Relaxed structures from a DFT study of these cases:
- a layer of atomic N on the Sc-terminated ScSi(010) surface; axes c < a < b, 5.2 N atoms/nm²
- subsurface interstitial N under the Sc-terminated ScSi(010) surface; axes c < a < b
- inward diffusion of N at the Sc-terminated ScSi(010) surface; axes c < a < b
- outward diffusion of N at the Sc-terminated ScSi(010) surface; axes c < a < b
- the transition state for diffusion of N into the Sc-terminated ScSi(010) surface; axes c < a < b

They can include metastable forms, forms that only their symmetry keeps from distorting, and reference structures, such as a clean host or a free molecule. Many lattices were held, and may come from another functional. Learned potentials proposed many of the starting structures, and made any amorphous part.

A slab (3 N, 24 Sc and 24 Si atoms), relaxed in rev-vdW-DF2 with the first 16 atoms held:
51
Lattice="7.9506 0 0 -3.9753 7.3165 0 0 0 26.1" pbc="T T F"
Sc 1.988 2.744 5.5
Sc 5.963 2.744 5.5
Sc -1.988 6.402 5.5
Sc 1.988 6.402 5.5
Si 0 0.915 6.062
Si 3.975 0.915 6.062
Si 0 4.573 6.062
Si 3.975 4.573 6.062
Si 0 2.744 7.682
Si 3.975 2.744 7.682
Si 0 6.402 7.682
Si 3.975 6.402 7.682
Sc 1.988 0.915 8.244
Sc 5.963 0.915 8.244
Sc -1.988 4.573 8.244
Sc 1.988 4.573 8.244
Sc 3.974 2.746 10.429
Sc -0.001 2.752 10.432
Sc -0.001 6.402 10.428
Sc 3.974 6.405 10.433
Si 1.988 0.915 10.995
Si 5.959 0.915 10.995
Si -1.987 4.576 11.002
Si 1.984 4.576 11.002
Si 1.986 2.748 12.614
Si 5.961 2.748 12.615
Si -1.987 6.402 12.619
Si 1.985 6.401 12.619
Sc -0.002 0.922 13.134
Sc 3.974 0.909 13.145
Sc -0.002 4.576 13.192
Sc 3.973 4.564 13.157
Sc 1.944 2.763 15.417
Sc 6.002 2.763 15.417
Sc -2.038 6.439 15.435
Sc 2.033 6.439 15.436
Si 3.973 0.855 15.845
Si -0.003 0.985 15.797
Si 3.973 4.634 15.842
Si -0.003 4.63 15.941
Si 3.972 2.723 17.241
Si -0.003 6.343 17.577
Si 3.973 6.702 17.719
Si -0.003 2.629 17.772
Sc -2.195 4.606 18.168
Sc 2.189 4.607 18.167
Sc 2.175 1.064 18.289
Sc 5.77 1.064 18.289
N -0.003 0.945 18.684
N 3.972 5.325 18.843
N 3.973 2.071 18.877

A slab (3 N, 24 Sc and 24 Si atoms), relaxed in rev-vdW-DF2 with the first 16 atoms held:
51
Lattice="7.9506 0 0 -3.9753 7.3165 0 0 0 26.1" pbc="T T F"
Sc 1.988 2.744 5.5
Sc 5.963 2.744 5.5
Sc -1.988 6.402 5.5
Sc 1.988 6.402 5.5
Si 0 0.915 6.062
Si 3.975 0.915 6.062
Si 0 4.573 6.062
Si 3.975 4.573 6.062
Si 0 2.744 7.682
Si 3.975 2.744 7.682
Si 0 6.402 7.682
Si 3.975 6.402 7.682
Sc 1.988 0.915 8.244
Sc 5.963 0.915 8.244
Sc -1.988 4.573 8.244
Sc 1.988 4.573 8.244
Sc -0.001 2.745 10.43
Sc 3.972 2.743 10.433
Sc -0.003 6.405 10.43
Sc 3.974 6.402 10.432
Si 1.987 0.914 10.995
Si 5.959 0.915 11.005
Si -1.992 4.573 10.993
Si 1.987 4.577 11
Si 1.989 2.741 12.6
Si 5.957 2.748 12.607
Si -1.991 6.403 12.602
Si 1.988 6.405 12.623
Sc -0.006 0.914 13.175
Sc 3.98 0.91 13.209
Sc 0.006 4.585 13.164
Sc 3.966 4.573 13.195
Sc 1.969 2.701 15.325
Sc 5.983 2.792 15.333
Sc -2.003 6.414 15.32
Sc 2.017 6.391 15.387
Si -0.012 0.877 15.908
Si 0.006 4.623 15.874
Si 4.009 0.98 16.039
Si 3.942 4.509 16.029
Si -0.003 2.77 17.393
Si 0.256 6.43 17.537
Si 3.846 6.373 17.635
Si 4.172 2.748 17.855
Sc -1.877 4.745 18.097
N 1.977 6.366 18.082
Sc 6.161 1.105 18.173
Sc 1.977 4.224 18.222
Sc 1.975 0.843 18.259
N -0.934 6.421 18.765
N 2.841 2.562 18.964

A slab (3 N, 24 Sc and 24 Si atoms), relaxed in rev-vdW-DF2 with the first 16 atoms held:
51
Lattice="7.9506 0 0 -3.9753 7.3165 0 0 0 26.1" pbc="T T F"
Sc 1.988 2.744 5.5
Sc 5.963 2.744 5.5
Sc -1.988 6.402 5.5
Sc 1.988 6.402 5.5
Si 0 0.915 6.062
Si 3.975 0.915 6.062
Si 0 4.573 6.062
Si 3.975 4.573 6.062
Si 0 2.744 7.682
Si 3.975 2.744 7.682
Si 0 6.402 7.682
Si 3.975 6.402 7.682
Sc 1.988 0.915 8.244
Sc 5.963 0.915 8.244
Sc -1.988 4.573 8.244
Sc 1.988 4.573 8.244
Sc -0.002 2.746 10.426
Sc 3.974 2.746 10.431
Sc -0.002 6.396 10.435
Sc 3.974 6.399 10.429
Si 1.985 0.912 10.994
Si 5.962 0.912 10.994
Si -1.995 4.575 11.003
Si 1.992 4.575 11.004
Si 1.987 2.747 12.608
Si 5.959 2.747 12.608
Si -1.993 6.399 12.629
Si 1.989 6.399 12.629
Sc -0.002 0.919 13.128
Sc 3.973 0.911 13.138
Sc -0.002 4.572 13.149
Sc 3.973 4.582 13.209
Sc 2.013 2.713 15.395
Sc 5.93 2.714 15.395
Sc -1.938 6.394 15.453
Sc 1.931 6.394 15.453
Si -0.004 0.883 15.811
Si 3.972 0.95 15.822
Si -0.003 4.533 15.842
Si 3.971 4.494 15.973
Si -0.004 2.681 17.363
Si 3.972 6.378 17.36
Si -0.004 6.579 17.693
Si 3.971 2.511 17.898
Sc -1.829 4.56 18.164
Sc 1.821 4.56 18.165
Sc 1.785 0.837 18.303
Sc 6.158 0.837 18.302
N 3.971 0.798 18.699
N -0.004 5.199 18.836
N 3.971 7.143 18.944

A slab (3 N, 24 Sc and 24 Si atoms), relaxed in rev-vdW-DF2 with the first 16 atoms held:
51
Lattice="7.9506 0 0 -3.9753 7.3165 0 0 0 26.1" pbc="T T F"
Sc 1.988 2.744 5.5
Sc 5.963 2.744 5.5
Sc -1.988 6.402 5.5
Sc 1.988 6.402 5.5
Si 0 0.915 6.062
Si 3.975 0.915 6.062
Si 0 4.573 6.062
Si 3.975 4.573 6.062
Si 0 2.744 7.682
Si 3.975 2.744 7.682
Si 0 6.402 7.682
Si 3.975 6.402 7.682
Sc 1.988 0.915 8.244
Sc 5.963 0.915 8.244
Sc -1.988 4.573 8.244
Sc 1.988 4.573 8.244
Sc -0.002 2.747 10.43
Sc 3.973 2.738 10.43
Sc -0.001 6.401 10.428
Sc 3.971 6.401 10.435
Si 1.985 0.908 11.003
Si 5.961 0.914 10.997
Si -1.991 4.577 11.002
Si 1.986 4.571 10.997
Si 1.984 2.742 12.609
Si 5.96 2.744 12.609
Si -1.993 6.4 12.639
Si 1.986 6.401 12.628
Sc -0.005 0.93 13.156
Sc 3.974 0.904 13.154
Sc -0.001 4.581 13.154
Sc 3.97 4.555 13.156
Sc 2.001 2.74 15.389
Sc 5.976 2.741 15.389
Sc -2.08 6.399 15.463
Sc 2.052 6.399 15.48
Si 3.949 0.868 15.873
Si 0.009 0.961 15.864
Si 3.985 4.52 15.865
Si -0.026 4.612 15.873
Si 4.048 2.631 17.458
Si 0.073 2.849 17.458
Si 0.101 6.397 17.622
N 2.005 6.398 17.717
Si 3.922 6.398 17.912
Sc 1.957 0.916 18.113
Sc -2.019 4.564 18.114
Sc 6.148 1.086 18.284
Sc 2.174 4.394 18.287
N 0.099 0.532 18.888
N 4.075 4.95 18.891

A slab (3 N, 24 Sc and 24 Si atoms), relaxed in rev-vdW-DF2 with the first 16 atoms held:
51
Lattice="7.9506 0 0 -3.9753 7.3165 0 0 0 26.1" pbc="T T F"
Sc 1.988 2.744 5.5
Sc 5.963 2.744 5.5
Sc -1.988 6.402 5.5
Sc 1.988 6.402 5.5
Si 0 0.915 6.062
Si 3.975 0.915 6.062
Si 0 4.573 6.062
Si 3.975 4.573 6.062
Si 0 2.744 7.682
Si 3.975 2.744 7.682
Si 0 6.402 7.682
Si 3.975 6.402 7.682
Sc 1.988 0.915 8.244
Sc 5.963 0.915 8.244
Sc -1.988 4.573 8.244
Sc 1.988 4.573 8.244
Sc 3.973 2.747 10.422
Sc 0.001 2.753 10.433
Sc 0 6.399 10.434
Sc 3.973 6.401 10.429
Si 1.993 0.923 10.987
Si 5.959 0.901 10.985
Si -1.979 4.578 11.002
Si 1.975 4.577 11.023
Si 1.977 2.748 12.612
Si 5.958 2.745 12.561
Si -1.981 6.404 12.6
Si 1.972 6.402 12.632
Sc 0.002 0.924 13.129
Sc 3.96 4.563 13.134
Sc 3.976 0.906 13.173
Sc -0.04 4.578 13.365
Sc 5.948 2.726 15.288
Sc 2.125 2.679 15.385
Sc -2.023 6.428 15.377
Sc 2.216 6.523 15.425
N -1.188 4.544 15.722
Si 0.074 1.09 15.792
Si 3.909 4.565 15.833
Si 4.065 0.803 15.969
Si 0.494 4.641 16.098
Si 4.134 2.707 17.41
Si 4.169 6.614 17.635
Si 0.307 6.432 17.768
Si 0.29 2.631 17.854
Sc -1.922 4.616 17.904
Sc 6.126 1.047 18.141
Sc 2.264 0.902 18.201
Sc 2.404 4.61 18.263
N 0.207 0.883 18.65
N 4.249 5.277 18.813

A slab (3 N, 24 Sc and 24 Si atoms), relaxed in rev-vdW-DF2 with the first 16 atoms held:
51
Lattice="7.9506 0 0 -3.9753 7.3165 0 0 0 26.1" pbc="T T F"
Sc 1.988 2.744 5.5
Sc 5.963 2.744 5.5
Sc -1.988 6.402 5.5
Sc 1.988 6.402 5.5
Si 0 0.915 6.062
Si 3.975 0.915 6.062
Si 0 4.573 6.062
Si 3.975 4.573 6.062
Si 0 2.744 7.682
Si 3.975 2.744 7.682
Si 0 6.402 7.682
Si 3.975 6.402 7.682
Sc 1.988 0.915 8.244
Sc 5.963 0.915 8.244
Sc -1.988 4.573 8.244
Sc 1.988 4.573 8.244
Sc -0.001 2.752 10.43
Sc 3.972 2.75 10.422
Sc -0.003 6.397 10.436
Sc 3.975 6.4 10.436
Si 1.998 0.908 10.992
Si 5.95 0.911 10.99
Si -1.988 4.578 11.001
Si 1.979 4.582 11.002
Si 5.957 2.741 12.597
Si 1.993 2.76 12.588
Si -1.975 6.387 12.631
Si 1.976 6.41 12.641
Sc 0.022 0.92 13.079
Sc 3.953 0.914 13.161
Sc -0.004 4.568 13.24
Sc 3.968 4.577 13.175
Sc 5.901 2.75 15.363
Sc 1.996 2.878 15.354
Sc -2.028 6.331 15.46
Sc 1.976 6.493 15.484
Si 0.258 1.004 15.734
Si 3.784 0.892 15.887
Si 3.943 4.634 15.907
Si -0.023 4.506 16.145
N 6.558 1.033 16.269
Si 3.946 2.734 17.404
Si -0.036 6.407 17.62
Si 3.983 6.619 17.826
Sc 2.023 1.019 18.093
Sc 5.845 1.016 18.169
Sc -2.167 4.602 18.263
Sc 2.193 4.646 18.273
Si 0.025 2.768 18.454
N -0.015 0.949 18.696
N 4.006 5.292 18.999

A slab (3 N, 24 Sc and 24 Si atoms), relaxed in rev-vdW-DF2 with the first 16 atoms held:
51
Lattice="7.9506 0 0 -3.9753 7.3165 0 0 0 26.1" pbc="T T F"
Sc 1.988 2.744 5.5
Sc 5.963 2.744 5.5
Sc -1.988 6.402 5.5
Sc 1.988 6.402 5.5
Si 0 0.915 6.062
Si 3.975 0.915 6.062
Si 0 4.573 6.062
Si 3.975 4.573 6.062
Si 0 2.744 7.682
Si 3.975 2.744 7.682
Si 0 6.402 7.682
Si 3.975 6.402 7.682
Sc 1.988 0.915 8.244
Sc 5.963 0.915 8.244
Sc -1.988 4.573 8.244
Sc 1.988 4.573 8.244
Sc 3.974 2.745 10.424
Sc -0.002 2.754 10.428
Sc -0.002 6.403 10.433
Sc 3.973 6.406 10.433
Si 1.991 0.916 10.998
Si 5.956 0.916 10.997
Si -1.993 4.58 11.002
Si 1.988 4.58 11.003
Si 1.992 2.749 12.606
Si 5.954 2.749 12.604
Si -1.991 6.405 12.633
Si 1.987 6.405 12.634
Sc -0.002 0.914 13.116
Sc 3.973 0.896 13.171
Sc -0.002 4.602 13.166
Sc 3.973 4.584 13.172
Sc 1.98 2.742 15.362
Sc 5.957 2.742 15.358
Sc -2.047 6.402 15.473
Sc 2.037 6.402 15.474
Si -0.005 1.022 15.768
Si 3.97 0.829 15.927
Si -0.007 4.551 15.907
Si 3.97 4.575 15.892
N -0.006 2.792 16.577
Si 3.973 2.685 17.449
Si -0.005 6.312 17.643
Si 3.972 6.639 17.691
Sc 2.073 0.94 18.171
Sc 5.871 0.942 18.164
Sc -2.247 4.62 18.264
Sc 2.239 4.62 18.265
Si 0 2.724 18.486
N -0.004 0.92 18.634
N 3.971 5.38 18.976

A slab (3 N, 24 Sc and 24 Si atoms), relaxed in rev-vdW-DF2 with the first 16 atoms held:
51
Lattice="7.9506 0 0 -3.9753 7.3165 0 0 0 26.1" pbc="T T F"
Sc 1.988 2.744 5.5
Sc 5.963 2.744 5.5
Sc -1.988 6.402 5.5
Sc 1.988 6.402 5.5
Si 0 0.915 6.062
Si 3.975 0.915 6.062
Si 0 4.573 6.062
Si 3.975 4.573 6.062
Si 0 2.744 7.682
Si 3.975 2.744 7.682
Si 0 6.402 7.682
Si 3.975 6.402 7.682
Sc 1.988 0.915 8.244
Sc 5.963 0.915 8.244
Sc -1.988 4.573 8.244
Sc 1.988 4.573 8.244
Sc -0.002 2.742 10.444
Sc 3.973 2.743 10.394
Sc -0.002 6.37 10.452
Sc 3.973 6.414 10.457
Si 2.01 0.884 10.99
Si 5.937 0.884 10.989
Si -1.996 4.585 10.998
Si 1.992 4.585 10.997
Si 2.076 2.741 12.52
Si 5.87 2.741 12.519
Si -1.971 6.39 12.662
Si 1.966 6.39 12.661
Sc 3.973 0.908 13.197
Sc -0.003 1.003 13.155
Sc 3.973 4.577 13.192
Sc -0.003 4.388 13.329
N -0.004 2.548 14.685
Sc 1.996 2.855 15.38
Sc 5.947 2.855 15.38
Sc -2.044 6.489 15.477
Sc 2.036 6.49 15.477
Si -0.004 1.145 15.873
Si 3.971 4.674 15.888
Si 3.971 0.949 15.954
Si -0.004 4.715 16.139
Si 3.971 2.792 17.456
Si -0.004 6.507 17.706
Si 3.971 6.664 17.783
Si -0.004 2.765 17.957
Sc 2.019 1.069 18.122
Sc 5.923 1.069 18.122
Sc -2.153 4.677 18.198
Sc 2.145 4.677 18.197
N -0.004 0.956 18.727
N 3.971 5.305 18.917

A slab (3 N, 24 Sc and 24 Si atoms), relaxed in rev-vdW-DF2 with the first 16 atoms held:
51
Lattice="7.9506 0 0 -3.9753 7.3165 0 0 0 26.1" pbc="T T F"
Sc 1.988 2.744 5.5
Sc 5.963 2.744 5.5
Sc -1.988 6.402 5.5
Sc 1.988 6.402 5.5
Si 0 0.915 6.062
Si 3.975 0.915 6.062
Si 0 4.573 6.062
Si 3.975 4.573 6.062
Si 0 2.744 7.682
Si 3.975 2.744 7.682
Si 0 6.402 7.682
Si 3.975 6.402 7.682
Sc 1.988 0.915 8.244
Sc 5.963 0.915 8.244
Sc -1.988 4.573 8.244
Sc 1.988 4.573 8.244
Sc -0.001 2.742 10.422
Sc 3.974 2.749 10.432
Sc -0.002 6.41 10.425
Sc 3.974 6.397 10.442
Si 1.99 0.908 11
Si 5.957 0.908 11
Si -1.992 4.577 10.986
Si 1.988 4.577 10.987
Si 1.988 2.746 12.594
Si 5.959 2.746 12.593
Si -1.983 6.4 12.637
Si 1.98 6.401 12.637
Sc -0.002 0.873 13.148
Sc -0.002 4.588 13.141
Sc 3.973 0.926 13.164
Sc 3.973 4.567 13.19
N -0.002 4.48 15.166
Sc 1.819 2.961 15.346
Sc 6.125 2.961 15.346
Sc -1.822 6.312 15.514
Sc 1.816 6.312 15.515
Si -0.004 0.956 15.826
Si 3.972 1.018 15.872
Si 3.972 4.712 15.922
Si -0.004 4.401 16.922
Si 3.972 2.842 17.395
Si -0.003 6.606 17.831
Si 3.972 6.772 17.807
Sc 1.982 1.202 18.065
Sc 5.961 1.201 18.066
Sc -2.274 4.726 18.422
Sc 2.267 4.725 18.422
N -0.003 1.101 18.765
Si -0.004 2.876 19.023
N 3.972 5.559 19.103

A slab (3 N, 24 Sc and 24 Si atoms), relaxed in rev-vdW-DF2 with the first 16 atoms held:
51
Lattice="7.9506 0 0 -3.9753 7.3165 0 0 0 26.1" pbc="T T F"
Sc 1.988 2.744 5.5
Sc 5.963 2.744 5.5
Sc -1.988 6.402 5.5
Sc 1.988 6.402 5.5
Si 0 0.915 6.062
Si 3.975 0.915 6.062
Si 0 4.573 6.062
Si 3.975 4.573 6.062
Si 0 2.744 7.682
Si 3.975 2.744 7.682
Si 0 6.402 7.682
Si 3.975 6.402 7.682
Sc 1.988 0.915 8.244
Sc 5.963 0.915 8.244
Sc -1.988 4.573 8.244
Sc 1.988 4.573 8.244
Sc -0.002 2.756 10.438
Sc 3.974 2.751 10.436
Sc -0.029 6.382 10.465
Sc 4 6.384 10.466
Si -1.988 4.554 10.938
Si 1.99 0.934 10.976
Si 5.957 0.885 10.976
Si 1.984 4.58 11.011
Si 5.953 2.7 12.527
Si 1.987 2.734 12.602
Si 1.982 6.427 12.625
Si -1.986 6.337 12.67
Sc 0.01 0.925 13.142
Sc 3.955 0.911 13.178
Sc 3.946 4.578 13.245
Sc 0.025 4.595 13.282
N -1.993 4.83 13.893
Sc 5.966 3.004 15.312
Sc 1.95 2.811 15.43
Sc -2.029 6.394 15.445
Sc 2.021 6.489 15.465
Si -0.042 1.063 15.811
Si 3.971 0.962 15.933
Si 3.853 4.647 15.982
Si 0.09 4.667 16.117
Si 3.959 2.764 17.481
Si 0.018 6.475 17.667
Si 3.949 6.658 17.688
Si 0.014 2.727 17.809
Sc 2.025 0.997 18.126
Sc 5.92 1.064 18.118
Sc -2.16 4.681 18.185
Sc 2.152 4.679 18.258
N -0.007 0.943 18.659
N 3.987 5.349 18.909

A slab (3 N, 24 Sc and 24 Si atoms), relaxed in rev-vdW-DF2 with the first 16 atoms held:
51
Lattice="7.9506 0 0 -3.9753 7.3165 0 0 0 26.1" pbc="T T F"
Sc 1.988 2.744 5.5
Sc 5.963 2.744 5.5
Sc -1.988 6.402 5.5
Sc 1.988 6.402 5.5
Si 0 0.915 6.062
Si 3.975 0.915 6.062
Si 0 4.573 6.062
Si 3.975 4.573 6.062
Si 0 2.744 7.682
Si 3.975 2.744 7.682
Si 0 6.402 7.682
Si 3.975 6.402 7.682
Sc 1.988 0.915 8.244
Sc 5.963 0.915 8.244
Sc -1.988 4.573 8.244
Sc 1.988 4.573 8.244
Sc 0.07 6.403 10.393
Sc 3.898 6.399 10.396
Sc 0 2.742 10.458
Sc 3.974 2.749 10.459
Si 1.992 1.042 10.924
Si -1.981 4.444 10.926
Si 5.958 0.919 11.074
Si 1.98 4.57 11.075
Si -1.994 6.401 12.057
Si 5.959 2.694 12.732
Si 1.978 2.798 12.728
Si 1.974 6.4 12.714
Sc 0.168 0.783 13.266
Sc 3.789 0.774 13.291
Sc -0.192 4.733 13.333
Sc 4.136 4.693 13.279
N -1.941 6.404 13.754
Sc 5.982 2.725 15.539
Sc 1.942 2.77 15.537
Sc 2.027 6.401 15.584
Sc -2.049 6.398 15.737
Si -0.016 0.97 15.961
Si 3.958 4.546 15.993
Si 3.967 0.875 16.081
Si -0.002 4.585 16.137
Si 3.957 2.696 17.573
Si -0.007 6.366 17.814
Si -0.018 2.66 17.907
Si 3.946 6.57 17.852
Sc 2.006 0.962 18.308
Sc 5.905 0.953 18.275
Sc -2.195 4.581 18.347
Sc 2.14 4.589 18.312
N -0.026 0.862 18.809
N 3.942 5.24 19.048

A slab (3 N, 24 Sc and 24 Si atoms), relaxed in rev-vdW-DF2 with the first 16 atoms held:
51
Lattice="7.9506 0 0 -3.9753 7.3165 0 0 0 26.1" pbc="T T F"
Sc 1.988 2.744 5.5
Sc 5.963 2.744 5.5
Sc -1.988 6.402 5.5
Sc 1.988 6.402 5.5
Si 0 0.915 6.062
Si 3.975 0.915 6.062
Si 0 4.573 6.062
Si 3.975 4.573 6.062
Si 0 2.744 7.682
Si 3.975 2.744 7.682
Si 0 6.402 7.682
Si 3.975 6.402 7.682
Sc 1.988 0.915 8.244
Sc 5.963 0.915 8.244
Sc -1.988 4.573 8.244
Sc 1.988 4.573 8.244
Sc 3.973 2.745 10.429
Sc -0.001 2.751 10.432
Sc -0.001 6.403 10.428
Sc 3.972 6.404 10.433
Si 1.987 0.913 11
Si 5.96 0.918 10.994
Si -1.987 4.579 11.004
Si 1.983 4.574 10.999
Si 1.985 2.747 12.614
Si 5.96 2.75 12.612
Si -1.99 6.402 12.633
Si 1.984 6.404 12.622
Sc -0.004 0.93 13.139
Sc 3.976 0.912 13.148
Sc 3.97 4.561 13.147
Sc -0.002 4.583 13.189
Sc 1.96 2.752 15.409
Sc 5.997 2.757 15.405
Sc -2.066 6.405 15.457
Sc 2.037 6.413 15.469
Si 0.012 0.968 15.827
Si 3.98 4.546 15.839
Si 3.943 0.886 15.867
Si -0.016 4.589 15.94
Si 4.005 2.691 17.375
Si 0.08 6.383 17.619
Si 0.069 2.672 17.742
N 1.99 6.445 17.703
Si 3.901 6.575 17.827
Sc 2.082 0.917 18.099
Sc -2.063 4.601 18.13
Sc 5.934 1.118 18.257
Sc 2.223 4.463 18.29
N 0.04 0.857 18.681
N 4.096 5.205 18.899

A slab (3 N, 24 Sc and 24 Si atoms), relaxed in rev-vdW-DF2 with the first 16 atoms held:
51
Lattice="7.9506 0 0 -3.9753 7.3165 0 0 0 26.1" pbc="T T F"
Sc 1.988 2.744 5.5
Sc 5.963 2.744 5.5
Sc -1.988 6.402 5.5
Sc 1.988 6.402 5.5
Si 0 0.915 6.062
Si 3.975 0.915 6.062
Si 0 4.573 6.062
Si 3.975 4.573 6.062
Si 0 2.744 7.682
Si 3.975 2.744 7.682
Si 0 6.402 7.682
Si 3.975 6.402 7.682
Sc 1.988 0.915 8.244
Sc 5.963 0.915 8.244
Sc -1.988 4.573 8.244
Sc 1.988 4.573 8.244
Sc 3.972 2.744 10.429
Sc -0.003 2.751 10.431
Sc -0.005 6.402 10.43
Sc 3.974 6.402 10.432
Si 1.99 0.914 11.002
Si 5.955 0.916 10.993
Si -1.991 4.576 11.004
Si 1.984 4.573 10.998
Si 1.987 2.746 12.614
Si 5.957 2.746 12.612
Si -1.988 6.402 12.632
Si 1.981 6.402 12.61
Sc -0.002 0.92 13.126
Sc 3.972 0.916 13.169
Sc -0.005 4.577 13.18
Sc 3.971 4.563 13.165
Sc 1.947 2.749 15.412
Sc 5.959 2.762 15.405
Sc 2.02 6.401 15.381
Sc -2.082 6.406 15.459
Si -0.019 0.987 15.772
Si 3.989 0.917 15.92
Si 3.95 4.541 15.865
Si 0.004 4.56 15.904
Si -0.106 6.362 17.394
Si 3.903 2.719 17.481
Si 3.912 6.566 17.611
Si -0.088 2.587 17.751
Sc 1.97 0.948 18.157
Sc -2.191 4.585 18.189
Sc 5.776 0.805 18.296
Sc 1.993 4.771 18.341
N -0.055 0.835 18.615
N 3.97 5.251 18.829
N 0.76 6.409 18.909

A slab (3 N, 24 Sc and 24 Si atoms), relaxed in rev-vdW-DF2 with the first 16 atoms held:
51
Lattice="7.9506 0 0 -3.9753 7.3165 0 0 0 26.1" pbc="T T F"
Sc 1.988 2.744 5.5
Sc 5.963 2.744 5.5
Sc -1.988 6.402 5.5
Sc 1.988 6.402 5.5
Si 0 0.915 6.062
Si 3.975 0.915 6.062
Si 0 4.573 6.062
Si 3.975 4.573 6.062
Si 0 2.744 7.682
Si 3.975 2.744 7.682
Si 0 6.402 7.682
Si 3.975 6.402 7.682
Sc 1.988 0.915 8.244
Sc 5.963 0.915 8.244
Sc -1.988 4.573 8.244
Sc 1.988 4.573 8.244
Sc -0.003 2.748 10.435
Sc 3.976 2.745 10.435
Sc -0.005 6.402 10.426
Sc 3.977 6.406 10.43
Si 1.993 0.908 11.002
Si 5.957 0.931 10.987
Si -1.992 4.572 11.015
Si 1.987 4.569 10.983
Si 1.991 2.746 12.598
Si 5.952 2.746 12.64
Si -1.987 6.399 12.638
Si 1.981 6.407 12.556
Sc 0 0.919 13.147
Sc 3.97 0.905 13.206
Sc 0.002 4.579 13.173
Sc 3.956 4.576 13.196
Sc 1.964 6.43 15.294
Sc 2.077 2.691 15.362
Sc 5.956 2.735 15.439
Sc -1.964 6.367 15.464
Si 0.093 0.945 15.791
Si 0.031 4.585 15.943
Si 3.914 4.571 15.899
Si 4.009 0.872 16.005
N 2.996 5.861 17
Si 0.117 2.724 17.387
Si 0.012 6.392 17.677
Si 4.082 2.749 17.893
Sc 6.315 0.707 18.06
Sc 1.878 0.872 18.182
Sc -1.743 4.355 18.219
Sc 2.027 4.47 18.179
Si 4.289 6.027 18.165
N 4.16 4.398 18.903
N 0.101 0.157 19.054

A slab (3 N, 24 Sc and 24 Si atoms), relaxed in rev-vdW-DF2 with the first 16 atoms held:
51
Lattice="7.9506 0 0 -3.9753 7.3165 0 0 0 26.1" pbc="T T F"
Sc 1.988 2.744 5.5
Sc 5.963 2.744 5.5
Sc -1.988 6.402 5.5
Sc 1.988 6.402 5.5
Si 0 0.915 6.062
Si 3.975 0.915 6.062
Si 0 4.573 6.062
Si 3.975 4.573 6.062
Si 0 2.744 7.682
Si 3.975 2.744 7.682
Si 0 6.402 7.682
Si 3.975 6.402 7.682
Sc 1.988 0.915 8.244
Sc 5.963 0.915 8.244
Sc -1.988 4.573 8.244
Sc 1.988 4.573 8.244
Sc -0.002 6.404 10.396
Sc 3.973 6.401 10.446
Sc -0.002 2.716 10.456
Sc 3.973 2.761 10.459
Si 1.994 0.933 10.996
Si 5.952 0.933 10.997
Si -1.97 4.546 10.988
Si 1.966 4.547 10.986
Si -1.906 6.403 12.513
Si 1.901 6.404 12.513
Si 1.972 2.735 12.656
Si 5.974 2.736 12.662
Sc 3.973 0.929 13.198
Sc -0.002 4.564 13.193
Sc 3.971 4.68 13.208
Sc -0.003 0.74 13.34
N 3.968 6.258 14.785
Sc -1.941 6.484 15.319
Sc 1.93 6.493 15.312
Sc 2.017 2.852 15.449
Sc 5.938 2.837 15.469
Si 3.955 1.061 15.933
Si 0.016 4.619 15.931
Si 3.973 4.789 15.942
Si 0.022 0.977 16.189
Si -0.024 6.535 17.419
Si 0.073 2.905 17.677
Sc 2.02 0.967 18.104
Si 4.004 2.879 18.098
Sc -1.934 4.692 18.068
Sc 5.961 0.922 18.169
Sc 2.071 4.908 18.268
N 4.121 4.515 18.963
Si 4.179 6.289 19.19
N 2.539 6.686 19.333

A slab (3 N, 24 Sc and 24 Si atoms), relaxed in rev-vdW-DF2 with the first 16 atoms held:
51
Lattice="7.9506 0 0 -3.9753 7.3165 0 0 0 26.1" pbc="T T F"
Sc 1.988 2.744 5.5
Sc 5.963 2.744 5.5
Sc -1.988 6.402 5.5
Sc 1.988 6.402 5.5
Si 0 0.915 6.062
Si 3.975 0.915 6.062
Si 0 4.573 6.062
Si 3.975 4.573 6.062
Si 0 2.744 7.682
Si 3.975 2.744 7.682
Si 0 6.402 7.682
Si 3.975 6.402 7.682
Sc 1.988 0.915 8.244
Sc 5.963 0.915 8.244
Sc -1.988 4.573 8.244
Sc 1.988 4.573 8.244
Sc -0.003 2.738 10.435
Sc 3.975 2.738 10.435
Sc -0.001 6.398 10.428
Sc 3.975 6.402 10.434
Si 1.981 0.912 11.002
Si 5.968 0.917 11.001
Si -1.987 4.564 10.998
Si 1.982 4.568 10.99
Si 1.981 2.74 12.608
Si 5.969 2.737 12.632
Si -1.986 6.4 12.604
Si 1.986 6.405 12.595
Sc 3.975 4.576 13.146
Sc 0.013 0.925 13.235
Sc 3.971 0.912 13.15
Sc 0 4.554 13.175
Sc 1.971 6.444 15.327
Sc 1.99 2.803 15.397
Sc 5.913 2.798 15.437
Sc -2.033 6.422 15.411
Si 3.9 4.556 15.8
Si 3.922 0.965 15.85
Si -0.004 4.576 15.901
Si 0.009 0.924 16.068
N -3.238 6.928 17.184
Si 0.037 6.5 17.38
Si 0.07 2.851 17.646
Si 3.98 2.994 17.715
Sc -1.898 4.709 18.049
Sc 2.1 0.965 18.101
Sc 5.861 0.981 18.137
Sc 2.029 4.91 18.34
N 4.098 4.575 18.732
Si 4.196 6.387 18.885
N 2.557 6.748 19.207
